| crystal | symmetry | system | functional | remark | E_form [eV] |
|---|---|---|---|---|---|
| ordered Ta₀.₅Nb₀.₅N | No. 187 | neutral Ta-on-Nb antisite, relative to the pure elements, supercell of 36 atoms | PBEsol | - | 0.01 |
| TiNbRu₂ | No. 225 | neutral Ru-on-Ti antisite, relative to the pure elements, supercell of 32 atoms | PW91 | doubtful: it includes the strain energy of another functional's geometry | 1.41 |
| LiAg₂Ga | No. 225 | neutral Li-on-Ga antisite, relative to the pure elements, supercell of 32 atoms | PBEsol | - | 0.22 |
| B2 YAu | No. 221 | neutral Y-site vacancy, in the gold-rich limit, using a cell of 32 atoms | PBEsol | - | 0.39 |
| SrAl4 | I4/mmm | neutral Sr vacancy, 45-atom cell, Al-rich | r2SCAN | doubtful | 1.58 |
| Hf₂AlTiC₄ | No. 47 | neutral Hf-on-Ti antisite, relative to the pure elements, supercell of 32 atoms | PET-MAD-S 1.6 (machine-learned potential) | - | -0.36 |
| ordered Cd₀.₂₅Zn₀.₇₅O | No. 156 | neutral Cd-site vacancy (site 2 of 2), relative to the pure elements, supercell of 48 atoms | r2SCAN | - | 5.00 |
| cubic Laves phase LuAl₂ | No. 227 | neutral Lu-site vacancy, in the aluminum-rich limit, using a cell of 24 atoms | PBEsol | doubtful | 0.84 |
| In₄PAs₂Sb | No. 38 | neutral In-site vacancy (next to 2 As and 2 P), relative to the pure elements, supercell of 32 atoms | PBEsol+D3 | doubtful: it includes the strain energy of another functional's geometry | 3.69 |
| PZT 50/50 | No. 99 | neutral interstitial Li atom, relative to the pure elements, supercell of 30 atoms | PBE | - | 0.07 |
| Ti₅CP₄ | No. 12 | neutral Ti-site vacancy (site 3 of 3), relative to the pure elements, supercell of 30 atoms | MACE-MPA-0 (machine-learned potential) | - | 4.57 |
| Th₂AlH₄ | No. 140 | neutral H-site vacancy, relative to the pure elements, supercell of 42 atoms | r2SCAN | - | 0.72 |
| In₃P₂As | No. 156 | neutral In-site vacancy (site 4 of 6), relative to the pure elements, supercell of 36 atoms | PBE+D3 | doubtful: it includes the strain energy of another functional's geometry | 3.20 |
| antimony telluride | No. 62 | neutral Te-site vacancy (site 3 of 3), in the tellurium-rich limit, using a cell of 40 atoms | PBEsol+D3(BJ) | doubtful: it includes the strain energy of another functional's geometry | 1.71 |
| Bi₂Sb₂SeTe₅ | No. 8 | neutral Bi-site vacancy (site 1 of 2), relative to the pure elements, supercell of 30 atoms | LDA | doubtful: it includes the strain energy of another functional's geometry | 2.62 |
| Mg₃Cd₅Se₂Te₆ | No. 160 | neutral Se-site vacancy (next to 4 Cd), relative to the pure elements, supercell of 48 atoms | PET-OMat-S (machine-learned potential) | - | 2.53 |
| ordered AlP₀.₂₅As₀.₇₅ | No. 38 | neutral Al-site vacancy (next to 4 As), relative to the pure elements, supercell of 64 atoms | PET-OMat-S (machine-learned potential) | - | 3.83 |
| Ge₂SiN₄ | No. 9 | neutral Ge-site vacancy (site 1 of 2), relative to the pure elements, supercell of 28 atoms | PET-OMat-S (machine-learned potential) | - | 7.83 |
| ZrPt₃Si₄ | No. 6 | neutral Pt-on-Si antisite (site 4 of 4), relative to the pure elements, supercell of 32 atoms | LDA | doubtful: it includes the strain energy of another functional's geometry | 0.16 |
| HfNb2CN2 | P-3m1 | neutral Nb-on-Hf antisite, 24-atom cell, from the pure elements | PET-MAD-S 1.6 (machine-learned potential) | - | 2.02 |
| TiZr2N3 | P-3m1 | neutral B interstitial, 24-atom cell, from the pure elements | LDA | doubtful: it includes the strain energy of another functional's geometry | 3.42 |
| Ge₁₁Si | No. 1 | neutral interstitial Li atom, in the silicon-rich limit, using a cell of 36 atoms | LAK | doubtful: it includes the strain energy of another functional's geometry | 0.90 |
| CoNiSi₄ | No. 59 | neutral Co-on-Ni antisite, relative to the pure elements, supercell of 24 atoms | PBEsol | - | -0.31 |
| Ti₂NbWCo₈ | No. 25 | neutral Ti-site vacancy (next to 12 Co, 2 Nb and 2 Ti), relative to the pure elements, supercell of 24 atoms | MACE-MPA-0 (machine-learned potential) | - | 3.09 |